formula; symmetry; method; CBM effective mass [m0]
monoclinic KNa2LiRh2O6; C2/m; r2SCAN; 5.40
CsAgB2Br8; P-3; r²SCAN+rVV10; 0.50
monoclinic Li11TiP5; Cm; r2SCAN; 1.70
trigonal K2UBr6; P-31m; r²SCAN+rVV10; 17.00
tetragonal KInSnCl4; I4mm; r²SCAN+rVV10; 0.47
rhombohedral Ca3GeBr8; R-3m; r²SCAN+rVV10; 0.70
monoclinic Li4ZnReO6; C2; r2SCAN; 3.80
LiHoS2; R-3m; r2SCAN; 0.47
monoclinic HfSn(PO4)2; C2/m; r2SCAN; 2.80
cubic Fr2LiSmI6; Fm-3m; r²SCAN+rVV10; 1.20
trigonal CdSb2O6; P-31m; r2SCAN; 0.27
triclinic C15H14Br2N2O3; P-1; r²SCAN+rVV10; 4.80